DFT results

ordered In0.5Ga0.5Sb [F-43m] by SevenNet-0 (machine-learned potential) -> V/N 33 A^3/atom
TaVS5 [I4mm] by PBE -> V/N 32 A^3/atom
VW [R-3m] by PBE -> computed band-gap energy 0.0 eV
CoNi7Al8 [Pmmm], under biaxial strain of +0.5% in the (001) plane by PBE -> unit-cell edge length a 2.927 angstrom, lattice parameter b 5.760 angstrom, unit-cell parameter c 11.48 angstrom, mass per unit volume 5.883 g/cm3, avg. NN distance r_NN 2.501 angstrom, shortest center-to-vertex distance in the Ni coordination polyhedron 2.499 angstrom
ordered Zn0.5Cd0.5Te [P-4m2], ε_biax = +3.6% in the (001) plane, all other strains zero by r²SCAN -> strain energy per atom 21.90 meV/atom, average in-plane normal stress (+ tensile, − compressive) 2.975 GPa
CuLi2Sb [Fm-3m], lattice fixed to that of NaLi2Sb by PBE+D4 -> magnetization M 0.0 μ_B/atom
PbLaFe2O6 [R32] by PBE -> magnetization M 0.7 μ_B/atom
Pb4SSe2Te [C2/m], uniaxial strain ε = -1% along [010] by PBEsol (remark: doubtful: the gap is so narrow that the bands may be inverted) -> hole effective mass (harmonic mean over directions) 0.107 m₀